Simulation summary

According to r²SCAN, LuZnPO (R-3m) (uniaxial strain ∥ [1-100]: -2.4%, transverse dimensions constant) has a calculated direct band gap of 1.245 eV.